First-principles data

[RPBE] Ge, two-dimensional crystal: density of states N(E) averaged over approximately EF ± 0.2 eV = 0.160 states/eV per atom
[SCAN] Ag1 Ga2 Li1 Si2 (space group P-3m1, No. 164): density of states N(E) averaged over approximately EF ± 0.2 eV = 0.179 states/eV per atom